DFT results

At the r²SCAN + spin-orbit coupling level, electron transport in tetragonal BaSi2P2 (space group P4_2mc) (remark: The undoped crystal's own electrons and holes change the coefficient by 10 μV/K or more up to 10¹⁸ per cm³ at 900 K, and the second set's often at heavier doping and lower temperature too. Those values hang on the gap, and on giving electrons and holes the same relaxation time. r2SCAN usually makes a gap too narrow. HSE06 gives these bands a gap of 1.33 eV) shows a Seebeck coefficient at 600 K (doping 1e+18 per cm³) of -649 μV/K, a Seebeck coefficient at 600 K (doping 1e+19 per cm³) of -451 μV/K, a Seebeck coefficient at 600 K (doping 1e+20 per cm³) of -258 μV/K and a Seebeck coefficient at 600 K (doping 1e+21 per cm³) of -88 μV/K. At the r²SCAN + spin-orbit coupling level, holes in NaCdVO4 (space group Cmcm) shows a Seebeck coefficient at 600 K (doping 1e+18 per cm³) of 728 μV/K, a Seebeck coefficient at 600 K (doping 1e+19 per cm³) of 530 μV/K, a Seebeck coefficient at 600 K (doping 1e+20 per cm³) of 339 μV/K and a Seebeck coefficient at 600 K (doping 1e+21 per cm³) of 181 μV/K. According to HSE06 hybrid DFT, electron transport in hexagonal TmCuGe (space group P6_3/mmc) has a Seebeck coefficient at 600 K (doping 1e+18 per cm³) of -21 μV/K, a Seebeck coefficient at 600 K (doping 1e+19 per cm³) of -21 μV/K, a Seebeck coefficient at 600 K (doping 1e+20 per cm³) of -21 μV/K and a Seebeck coefficient at 600 K (doping 1e+21 per cm³) of -22 μV/K. At the r²SCAN + spin-orbit coupling level, electron transport in trigonal BaMg2Sb2 (space group P-3m1) (remark: The undoped crystal's own electrons and holes change the coefficient by 10 μV/K or more up to 10¹⁸ per cm³ at 900 K, and the second set's often at heavier doping and lower temperature too. Those values hang on the gap, and on giving electrons and holes the same relaxation time. r2SCAN usually makes a gap too narrow. HSE06 gives these bands a gap of 1.14 eV) shows a Seebeck coefficient at 600 K (doping 1e+18 per cm³) of -616 μV/K, a Seebeck coefficient at 600 K (doping 1e+19 per cm³) of -419 μV/K, a Seebeck coefficient at 600 K (doping 1e+20 per cm³) of -227 μV/K and a Seebeck coefficient at 600 K (doping 1e+21 per cm³) of -74 μV/K. According to HSE06 + spin-orbit coupling, electrons in Ca2Ge3O8 (space group C2/m) has a Seebeck coefficient at 600 K (doping 1e+18 per cm³) of -463 μV/K, a Seebeck coefficient at 600 K (doping 1e+19 per cm³) of -269 μV/K and a Seebeck coefficient at 600 K (doping 1e+20 per cm³) of -103 μV/K. According to HSE06 + spin-orbit coupling, electron transport in trigonal Y2CF2 (space group P-3m1) has a Seebeck coefficient at 600 K (doping 1e+18 per cm³) of -626 μV/K, a Seebeck coefficient at 600 K (doping 1e+19 per cm³) of -429 μV/K, a Seebeck coefficient at 600 K (doping 1e+20 per cm³) of -236 μV/K and a Seebeck coefficient at 600 K (doping 1e+21 per cm³) of -84 μV/K. According to HSE06 + spin-orbit coupling, valence-band holes in hexagonal AgAuAl2O4 (space group P-6m2) has a Seebeck coefficient at 600 K (doping 1e+18 per cm³) of 698 μV/K, a Seebeck coefficient at 600 K (doping 1e+19 per cm³) of 500 μV/K, a Seebeck coefficient at 600 K (doping 1e+20 per cm³) of 303 μV/K and a Seebeck coefficient at 600 K (doping 1e+21 per cm³) of 122 μV/K. According to HSE06 + spin-orbit coupling, electron transport in vysotskite (PdS) has a Seebeck coefficient at 600 K (doping 1e+18 per cm³) of -488 μV/K, a Seebeck coefficient at 600 K (doping 1e+19 per cm³) of -293 μV/K and a Seebeck coefficient at 600 K (doping 1e+20 per cm³) of -120 μV/K. According to HSE06 + spin-orbit coupling, electron transport in trigonal BaInAlF6 (space group P3m1) has a Seebeck coefficient at 600 K (doping 1e+18 per cm³) of -700 μV/K, a Seebeck coefficient at 600 K (doping 1e+19 per cm³) of -502 μV/K, a Seebeck coefficient at 600 K (doping 1e+20 per cm³) of -308 μV/K and a Seebeck coefficient at 600 K (doping 1e+21 per cm³) of -136 μV/K. According to r²SCAN + spin-orbit coupling, electron transport in orthorhombic Ta2O5 (space group Pmmn) has a Seebeck coefficient at 600 K (doping 1e+18 per cm³) of -629 μV/K, a Seebeck coefficient at 600 K (doping 1e+19 per cm³) of -432 μV/K, a Seebeck coefficient at 600 K (doping 1e+20 per cm³) of -242 μV/K and a Seebeck coefficient at 600 K (doping 1e+21 per cm³) of -94 μV/K. According to r²SCAN + spin-orbit coupling, electron transport in rhombohedral ScIr3Si7 (space group R-3c) (remark: The undoped crystal's own electrons and holes change the coefficient by 10 μV/K or more up to 10²⁰ per cm³ at 300 K, up to 10²¹ at 600 K and up to 10²¹ at 900 K, and the second set's often at heavier doping and lower temperature too. Those values hang on the overlap, and on giving electrons and holes the same relaxation time. HSE06 gives these bands no gap) has a Seebeck coefficient at 600 K (doping 1e+18 per cm³) of -41 μV/K, a Seebeck coefficient at 600 K (doping 1e+19 per cm³) of -43 μV/K, a Seebeck coefficient at 600 K (doping 1e+20 per cm³) of -62 μV/K and a Seebeck coefficient at 600 K (doping 1e+21 per cm³) of -63 μV/K. At the HSE06 + spin-orbit coupling level, holes in GaVO4 (space group C2/m) shows a Seebeck coefficient at 600 K (doping 1e+18 per cm³) of 796 μV/K, a Seebeck coefficient at 600 K (doping 1e+19 per cm³) of 598 μV/K, a Seebeck coefficient at 600 K (doping 1e+20 per cm³) of 400 μV/K and a Seebeck coefficient at 600 K (doping 1e+21 per cm³) of 206 μV/K. At the r²SCAN + spin-orbit coupling level, valence-band holes in monoclinic C4H6O6Zn (space group P2_1/c) shows a Seebeck coefficient at 600 K (doping 1e+18 per cm³) of 849 μV/K, a Seebeck coefficient at 600 K (doping 1e+19 per cm³) of 651 μV/K, a Seebeck coefficient at 600 K (doping 1e+20 per cm³) of 452 μV/K and a Seebeck coefficient at 600 K (doping 1e+21 per cm³) of 252 μV/K. At the HSE06 + spin-orbit coupling level, electron transport in tetragonal SrPdF4 (space group I4/mcm) shows a Seebeck coefficient at 600 K (doping 1e+18 per cm³) of -744 μV/K, a Seebeck coefficient at 600 K (doping 1e+19 per cm³) of -545 μV/K, a Seebeck coefficient at 600 K (doping 1e+20 per cm³) of -349 μV/K and a Seebeck coefficient at 600 K (doping 1e+21 per cm³) of -164 μV/K. According to r²SCAN + spin-orbit coupling, valence-band holes in orthorhombic Na2PtO2 (space group Immm) has a Seebeck coefficient at 600 K (doping 1e+18 per cm³) of 850 μV/K, a Seebeck coefficient at 600 K (doping 1e+19 per cm³) of 652 μV/K, a Seebeck coefficient at 600 K (doping 1e+20 per cm³) of 453 μV/K and a Seebeck coefficient at 600 K (doping 1e+21 per cm³) of 256 μV/K. At the r²SCAN + spin-orbit coupling level, electron transport in monoclinic HfS3 (space group P2_1/m) shows a Seebeck coefficient at 600 K (doping 1e+18 per cm³) of -606 μV/K, a Seebeck coefficient at 600 K (doping 1e+19 per cm³) of -408 μV/K, a Seebeck coefficient at 600 K (doping 1e+20 per cm³) of -216 μV/K and a Seebeck coefficient at 600 K (doping 1e+21 per cm³) of -88 μV/K. According to r²SCAN + spin-orbit coupling, valence-band holes in monoclinic CaBi4O9 (space group P2/c) (remark: The undoped crystal's own electrons and holes change the coefficient by 10 μV/K or more up to 10¹⁸ per cm³ at 900 K, and the second set's often at heavier doping and lower temperature too. Those values hang on the gap, and on giving electrons and holes the same relaxation time. r2SCAN usually makes a gap too narrow. HSE06 gives these bands a gap of 2.13 eV) has a Seebeck coefficient at 600 K (doping 1e+18 per cm³) of 738 μV/K, a Seebeck coefficient at 600 K (doping 1e+19 per cm³) of 540 μV/K, a Seebeck coefficient at 600 K (doping 1e+20 per cm³) of 342 μV/K and a Seebeck coefficient at 600 K (doping 1e+21 per cm³) of 151 μV/K. At the r²SCAN + spin-orbit coupling level, holes in SrHBr (space group P4/nmm) shows a Seebeck coefficient at 600 K (doping 1e+18 per cm³) of 646 μV/K, a Seebeck coefficient at 600 K (doping 1e+19 per cm³) of 449 μV/K, a Seebeck coefficient at 600 K (doping 1e+20 per cm³) of 267 μV/K and a Seebeck coefficient at 600 K (doping 1e+21 per cm³) of 149 μV/K. At the HSE06 + spin-orbit coupling level, valence-band holes in tetragonal SrAlGeF (space group P4/nmm) shows a Seebeck coefficient at 600 K (doping 1e+18 per cm³) of 51 μV/K, a Seebeck coefficient at 600 K (doping 1e+19 per cm³) of 54 μV/K, a Seebeck coefficient at 600 K (doping 1e+20 per cm³) of 80 μV/K and a Seebeck coefficient at 600 K (doping 1e+21 per cm³) of 63 μV/K. At the HSE06 + spin-orbit coupling level, electron transport in rhombohedral Cs4PbCl6 (space group R-3c) (remark: The electrons are so heavy that they may hop rather than move in bands, which the calculation assumes) shows a Seebeck coefficient at 600 K (doping 1e+18 per cm³) of -717 μV/K, a Seebeck coefficient at 600 K (doping 1e+19 per cm³) of -518 μV/K, a Seebeck coefficient at 600 K (doping 1e+20 per cm³) of -318 μV/K and a Seebeck coefficient at 600 K (doping 1e+21 per cm³) of -107 μV/K. According to r²SCAN + spin-orbit coupling, valence-band holes in monoclinic C8H10K4O13 (space group C2) (remark: The holes are so heavy that they may hop rather than move in bands, which the calculation assumes) has a Seebeck coefficient at 600 K (doping 1e+18 per cm³) of 762 μV/K, a Seebeck coefficient at 600 K (doping 1e+19 per cm³) of 564 μV/K, a Seebeck coefficient at 600 K (doping 1e+20 per cm³) of 365 μV/K and a Seebeck coefficient at 600 K (doping 1e+21 per cm³) of 166 μV/K. According to r²SCAN + spin-orbit coupling, holes in Ba2Ti7O16 (space group R-3) has a Seebeck coefficient at 600 K (doping 1e+18 per cm³) of 810 μV/K, a Seebeck coefficient at 600 K (doping 1e+19 per cm³) of 612 μV/K, a Seebeck coefficient at 600 K (doping 1e+20 per cm³) of 413 μV/K and a Seebeck coefficient at 600 K (doping 1e+21 per cm³) of 214 μV/K. According to HSE06 + spin-orbit coupling, valence-band holes in monoclinic Mg2Te3O8 (space group C2/c) has a Seebeck coefficient at 600 K (doping 1e+18 per cm³) of 722 μV/K, a Seebeck coefficient at 600 K (doping 1e+19 per cm³) of 523 μV/K, a Seebeck coefficient at 600 K (doping 1e+20 per cm³) of 326 μV/K and a Seebeck coefficient at 600 K (doping 1e+21 per cm³) of 132 μV/K. At the r²SCAN + spin-orbit coupling level, electron transport in orthorhombic Ce(AsO4)F (space group Pnma) (remark: The undoped crystal's own electrons and holes change the coefficient by 10 μV/K or more up to 10¹⁸ per cm³ at 900 K, and the second set's often at heavier doping and lower temperature too. Those values hang on the gap, and on giving electrons and holes the same relaxation time. r2SCAN usually makes a gap too narrow. HSE06 gives these bands a gap of 3.17 eV; The electrons are so heavy that they may hop rather than move in bands, which the calculation assumes) shows a Seebeck coefficient at 600 K (doping 1e+18 per cm³) of -934 μV/K, a Seebeck coefficient at 600 K (doping 1e+19 per cm³) of -736 μV/K, a Seebeck coefficient at 600 K (doping 1e+20 per cm³) of -538 μV/K and a Seebeck coefficient at 600 K (doping 1e+21 per cm³) of -339 μV/K. At the r²SCAN + spin-orbit coupling level, valence-band holes in rhombohedral ScCl3 (space group R-3) shows a Seebeck coefficient at 600 K (doping 1e+18 per cm³) of 724 μV/K, a Seebeck coefficient at 600 K (doping 1e+19 per cm³) of 526 μV/K, a Seebeck coefficient at 600 K (doping 1e+20 per cm³) of 329 μV/K and a Seebeck coefficient at 600 K (doping 1e+21 per cm³) of 153 μV/K. According to HSE06 + spin-orbit coupling, electron transport in tetragonal AgBiMo4O14 (space group I4) has a Seebeck coefficient at 600 K (doping 1e+18 per cm³) of -711 μV/K, a Seebeck coefficient at 600 K (doping 1e+19 per cm³) of -512 μV/K, a Seebeck coefficient at 600 K (doping 1e+20 per cm³) of -315 μV/K and a Seebeck coefficient at 600 K (doping 1e+21 per cm³) of -123 μV/K. At the HSE06 + spin-orbit coupling level, holes in Zn2SnSiAs4 (space group I-42m) shows a Seebeck coefficient at 600 K (doping 1e+18 per cm³) of 539 μV/K, a Seebeck coefficient at 600 K (doping 1e+19 per cm³) of 350 μV/K, a Seebeck coefficient at 600 K (doping 1e+20 per cm³) of 185 μV/K and a Seebeck coefficient at 600 K (doping 1e+21 per cm³) of 78 μV/K. At the HSE06 + spin-orbit coupling level, valence-band holes in PbCl2-type ThS2 shows a Seebeck coefficient at 600 K (doping 1e+18 per cm³) of 606 μV/K, a Seebeck coefficient at 600 K (doping 1e+19 per cm³) of 411 μV/K, a Seebeck coefficient at 600 K (doping 1e+20 per cm³) of 240 μV/K and a Seebeck coefficient at 600 K (doping 1e+21 per cm³) of 107 μV/K. At the r²SCAN + spin-orbit coupling level, electron transport in hexagonal Ca3As2P (space group P-62m) (remark: The undoped crystal's own electrons and holes change the coefficient by 10 μV/K or more up to 10¹⁹ per cm³ at 300 K, up to 10¹⁹ at 600 K and up to 10²⁰ at 900 K, and the second set's often at heavier doping and lower temperature too. Those values hang on the gap, and on giving electrons and holes the same relaxation time. r2SCAN usually makes a gap too narrow. HSE06 gives these bands a gap of 0.37 eV) shows a Seebeck coefficient at 600 K (doping 1e+18 per cm³) of -174 μV/K, a Seebeck coefficient at 600 K (doping 1e+19 per cm³) of -209 μV/K, a Seebeck coefficient at 600 K (doping 1e+20 per cm³) of -188 μV/K and a Seebeck coefficient at 600 K (doping 1e+21 per cm³) of -54 μV/K. According to r²SCAN + spin-orbit coupling, electron transport in trigonal ordered Ba0.5Ca0.5CrO4 (space group P-3m1) has a Seebeck coefficient at 600 K (doping 1e+18 per cm³) of -831 μV/K, a Seebeck coefficient at 600 K (doping 1e+19 per cm³) of -633 μV/K, a Seebeck coefficient at 600 K (doping 1e+20 per cm³) of -434 μV/K and a Seebeck coefficient at 600 K (doping 1e+21 per cm³) of -237 μV/K. At the HSE06 + spin-orbit coupling level, electrons in BaO (space group P63/mmc) shows a Seebeck coefficient at 600 K (doping 1e+18 per cm³) of -492 μV/K, a Seebeck coefficient at 600 K (doping 1e+19 per cm³) of -299 μV/K, a Seebeck coefficient at 600 K (doping 1e+20 per cm³) of -149 μV/K and a Seebeck coefficient at 600 K (doping 1e+21 per cm³) of -67 μV/K. At the r²SCAN + spin-orbit coupling level, electrons in In4SnS8 (space group R3m) (remark: The undoped crystal's own electrons and holes change the coefficient by 10 μV/K or more up to 10¹⁸ per cm³ at 900 K, and the second set's often at heavier doping and lower temperature too. Those values hang on the gap, and on giving electrons and holes the same relaxation time. r2SCAN usually makes a gap too narrow. HSE06 gives these bands a gap of 1.26 eV) shows a Seebeck coefficient at 600 K (doping 1e+18 per cm³) of -354 μV/K, a Seebeck coefficient at 600 K (doping 1e+19 per cm³) of -172 μV/K and a Seebeck coefficient at 600 K (doping 1e+20 per cm³) of -57 μV/K.